{"compound": "rhombohedral Al5AsSb4(11-20)", "space_group": "No. 160", "system": "6.4 Å film", "method": "PBE+D3(BJ)", "ionization potential (IP) [eV]": 4.8}
{"compound": "monoclinic W3S5Te", "space_group": "No. 8", "system": "isolated sheet, 2 layers", "method": "GGA-PBEsol", "remark": "doubtful", "ionization potential (IP) [eV]": 4.5}
{"compound": "alpha-GeTe(11-20)", "system": "8.4 Å film", "method": "GGA-PBEsol", "ionization potential (IP) [eV]": 4.7}
{"compound": "monoclinic Sb2SeTe2(0 1 0)", "space_group": "No. 6", "system": "14.7 Å film", "method": "rSCAN", "ionization potential (IP) [eV]": 5.1}
{"compound": "litharge (PbO)", "system": "isolated sheet, 1 layer", "method": "r²SCAN", "ionization potential (IP) [eV]": 4.8}
{"compound": "rhombohedral BiSb(11-20)", "space_group": "No. 160", "system": "6.7 Å film", "method": "GGA-PBE", "ionization potential (IP) [eV]": 4.6}
{"compound": "HfSn2Se6", "space_group": "C2/m", "system": "sheet, 2 layers", "method": "GGA-PBEsol", "ionization potential (IP) [eV]": 6.0}
{"compound": "orthorhombic Cd4ZnS3Se2(1 0 0)", "space_group": "No. 44", "system": "6.2 Å film", "method": "HSE06+D3(BJ)", "ionization potential (IP) [eV]": 6.4}
{"compound": "AlGaO3", "space_group": "R3c", "system": "(11-20) surface, 7.3 Å film", "method": "DFT-LDA", "ionization potential (IP) [eV]": 7.3}
{"compound": "3R-MoSSe", "space_group": "No. 160", "system": "isolated sheet, 3 layers", "method": "revTPSS", "remark": "doubtful", "ionization potential (IP) [eV]": 3.8}
{"compound": "monoclinic TiSiN2O(0 1 0)", "space_group": "No. 9", "system": "11.6 Å film", "method": "DFT-LDA", "ionization potential (IP) [eV]": 5.5}
{"compound": "CsCdBr3", "space_group": "P63/mmc", "system": "(10-10) surface, 13.2 Å film", "method": "GGA-PBE", "ionization potential (IP) [eV]": 5.8}
{"compound": "rock-salt RbBr", "space_group": "Fm-3m", "system": "(110) surface, 4.8 Å film", "method": "r²SCAN", "ionization potential (IP) [eV]": 6.0}
{"compound": "tetragonal Au2WS4", "space_group": "No. 111", "system": "isolated sheet, 2 layers", "method": "PBE+D3(BJ)", "ionization potential (IP) [eV]": 5.1}
{"compound": "tetragonal LiOH", "space_group": "No. 129", "system": "isolated sheet, 2 layers", "method": "PBEsol+D3(BJ)", "ionization potential (IP) [eV]": 4.9}
{"compound": "wurtzite InN", "space_group": "P63mc", "system": "(10-10) surface, 6.2 Å film", "method": "optB88-vdW", "ionization potential (IP) [eV]": 5.4}